Simulation summary

AgAl3PtRu (space group No. 38) was studied in DFT-PBEsol, where its ρ(300 K) equals 39.8 μΩ cm.
Ag2SbTi (space group No. 123) (in the unit cell of TiCu2Sb) was studied in DFT-PBEsol, where its ρ(300 K) equals 10.3 μΩ cm.
Within DFT-PBEsol, Mo3Nb2Ta (space group No. 65) is found to have a ρ(300 K) of 5.4 μΩ cm.
Within DFT-r2SCAN, GaIrSr2 (space group No. 160) is found to have a ρ(300 K) of 27.0 μΩ cm.
Within DFT-PBEsol, CaIn3Zn (space group No. 107) is found to have a ρ(300 K) of 13.1 μΩ cm.
Within DFT-PBEsol, Nb4SiGeC2 (space group P-6m2) is found to have a ρ(300 K) of 20.0 μΩ cm.
Within DFT-r2SCAN, HfSi2TaW2 (space group No. 42) is found to have a ρ(300 K) of 52.6 μΩ cm.
TaPd2In (space group P4/mmm) was studied in DFT-PBEsol, where its ρ(300 K) equals 19.1 μΩ cm.
Within DFT-PBEsol, N3NbTaTi (space group No. 38) (in the unit cell of TaNbVN3) is found to have a ρ(300 K) of 23.4 μΩ cm.
Cu2NiPt (space group No. 123) was studied in DFT-PBEsol, where its ρ(300 K) equals 6.6 μΩ cm.
AlCuGa2Ge2Sc3 (space group No. 38) was studied in DFT-r2SCAN, where its ρ(300 K) equals 35.9 μΩ cm.
PdPtY2 (space group No. 225) was studied in DFT-PBEsol, where its ρ(300 K) equals 12.3 μΩ cm.
Ti2Al (space group P-62m) was studied in DFT-PBEsol, where its ρ(300 K) equals 58.5 μΩ cm.
CaGe2Ru2Sr (space group No. 99) was studied in DFT-PBEsol (remark: doubtful), where its ρ(300 K) equals 68.2 μΩ cm.
Within DFT-r2SCAN, C3MoNbV2 (space group No. 160) is found to have a ρ(300 K) of 59.1 μΩ cm.
bcc Ta (+2.4% [111] uniaxial strain) was studied in DFT-PBEsol (remark: doubtful: two programs disagree under PBEsol), where its ρ(300 K) equals 13.7 μΩ cm. As measured, unstrained Ta (bcc, Im-3m) has a resistivity of 13.1 μΩ cm.
HfCo2ZnGe2 (space group P-3m1) was studied in DFT-r2SCAN, where its ρ(300 K) equals 48.4 μΩ cm.
Within DFT-r2SCAN, C2Ge2MoTa3 (space group No. 156) is found to have a ρ(300 K) of 33.6 μΩ cm.
Within DFT-PBEsol, AgHfZn4 (space group No. 123) is found to have a ρ(300 K) of 14.8 μΩ cm.
Within DFT-PBEsol, Ga2InN2As (space group P3m1) is found to have a ρ(300 K) of 40.2 μΩ cm.
Within DFT-r2SCAN, Ge2Ir (space group No. 58) is found to have a ρ(300 K) of 28.9 μΩ cm.
Ir2TiZn (space group No. 123) was studied in DFT-r2SCAN, where its ρ(300 K) equals 10.2 μΩ cm.
Within DFT-PBEsol, Ag2Au3Sn (space group No. 155) is found to have a ρ(300 K) of 14.0 μΩ cm.
Within DFT-PBEsol, MoNi2Pt (space group No. 119) is found to have a ρ(300 K) of 23.8 μΩ cm.